Calculated properties

α-cristobalite SiO2(101) with 4.9 OCH3 per nm², C atom (in CH3; bonded to 3 H, and to C of the surface) of reacted AlMe3 (split into C2H6Al (on O) and C2H6 (with CH3 from the slab, with no bond to the surface)), coverage 0.61 per nm² by r²SCAN ΔSCF on r²SCAN+rVV10 geometries (remark: not checked against measurements; other products may be lower) => ΔBE(C 1s) vs. C bonded to 3 H and Al in AlMe3(g) -0.31 eV, initial-state C 1s CLS (ref.: C bonded to 3 H and Al in gas-phase TMA, AlMe3) 0.13 eV, C 1s CLS final-state contribution (ref. C bonded to 3 H and Al, gaseous TMA) -0.44 eV
Si(100)-(2×1), with one F on each dimer atom, C atom (in C8H24N4Ta; bonded to 3 H and N; one of 8 alike) of reacted Ta(NMe2)5 (split into C8H24FN4Ta (with F from the slab, with no bond to the surface) and C2H6N (on Si)), coverage 0.85 per nm² by PBEsol ΔSCF on r²SCAN+rVV10 geometries (remark: not checked against measurements; other products may be lower) => C 1s BE shift, ref. C bonded to 3 H and N in gaseous Ta(NMe2)5 0.35 eV
bare (100)-oriented germanium surface with asymmetric dimers in a primitive (2×2) pattern, C atom (bonded to 3 H and Al; one of 2 alike) of intact adsorbed AlMe3, coverage 0.78 per nm² by HSE06 ΔSCF on r²SCAN+rVV10 geometries (remark: not checked against measurements; at best metastable, as a reacted form is lower) => ΔBE(C 1s) vs. C bonded to 3 H and Al in AlMe3(g) -1.18 eV
(OH + H)/Si0.5Ge0.5(100) (Si–OH and Ge–H on each dimer, alternate sides of the row), C atom (in C5H8O2; bonded to 3 H and C; one of 2 alike) of reacted acetylacetone (enol) (inserted into a surface Ge-Si bond), coverage 0.82 per nm² by PBEsol ΔSCF on r²SCAN+rVV10 geometries (remark: not checked against measurements; one random arrangement of the alloy; other products may be lower) => core-level shift of C 1s with respect to the C bonded to 3 H and C in gaseous acetylacetone, averaged over 2 such atoms -2.19 eV